First-principles data

Within G0W0@ωB97X-D3(BJ)//ωB97X-D3(BJ), gaseous Sn(OH)(acac) (name: (acetylacetonato)(hydroxo)tin) (remark: not checked against measurements) is found to have a binding energy of occupied level 20 (counted from the highest, with levels of like energy grouped) of 23.0 eV, a binding energy of occupied level 21 (counted from the highest, with levels of like energy grouped) of 24.3 eV, a binding energy of occupied level 22 (counted from the highest, with levels of like energy grouped) of 25.1 eV, a binding energy of occupied level 23 (counted from the highest, with levels of like energy grouped) of 29.1 eV and a binding energy of occupied level 24 (counted from the highest, with levels of like energy grouped) of 31.9 eV.